Ti5Sn [Cmcm]; r²SCAN; magnetic moment 0.0 μ_B/atom
PbTa2O6 [Pnma]; r²SCAN; magnetic moment 0.0 μ_B/atom
TlVO₃ [Pbcm]; HSE06; magnetic moment 0.0 μ_B/atom
LaBiO₃ [C2/c]; r2SCAN+rVV10; magnetic moment 0.0 μ_B/atom
Li2Ca4Si4O13 [P-1]; r²SCAN; magnetic moment 0.0 μ_B/atom
La₄BiTe₃ [I4/mmm]; r2SCAN+rVV10; magnetic moment 0.0 μ_B/atom
Mg3O(OH)4 [P-3m1]; r2SCAN+rVV10; magnetic moment 0.0 μ_B/atom
clinoenstatite-type MgGeO₃; r2SCAN+rVV10; magnetic moment 0.0 μ_B/atom
Pt₃Sb₄Te₂ [P31m]; r2SCAN+rVV10; magnetic moment 0.0 μ_B/atom
Sc3Cu4Si4 [Immm]; r2SCAN+rVV10; magnetic moment 0.0 μ_B/atom
FeCo₄Al₃ [P4/mmm]; r²SCAN (remark: the magnetic order is undecided); magnetic moment 0.7 μ_B/atom
MgZn₂O₃ [Cmc2₁]; HSE06; magnetic moment 0.0 μ_B/atom
NbS [Fm-3m]; r²SCAN; magnetic moment 0.0 μ_B/atom
Ag₄Cu₄Al₈OTe₁₅ [P1]; HSEsol; magnetic moment 0.0 μ_B/atom
ScGe [Pnma]; r²SCAN; magnetic moment 0.0 μ_B/atom
Ge3N4 [P31c]; HSE06; magnetic moment 0.0 μ_B/atom
monazite-type PrVO₄; r²SCAN (remark: 4f moments left out); magnetic moment 0.0 μ_B/atom
Sm₃BiO₆ [Ia-3]; r2SCAN+rVV10 (remark: 4f moments left out); magnetic moment 0.0 μ_B/atom
GaSbTe₂ [R-3m]; r2SCAN+rVV10; magnetic moment 0.0 μ_B/atom
Ag₂ZnGeTe₄ [I-4]; HSE06; magnetic moment 0.0 μ_B/atom
BaLa2Sc2O7 [I4/mmm]; r²SCAN; magnetic moment 0.0 μ_B/atom
Sc2Ni2In [P4/mbm]; r²SCAN; magnetic moment 0.0 μ_B/atom
ordered Tl₃Te₁.₅S₀.₅ [C2/m]; r²SCAN; magnetic moment 0.0 μ_B/atom
Mn₂Ge₃O₈ [C2/m]; r2SCAN+U+rVV10; magnetic moment 0.0 μ_B/atom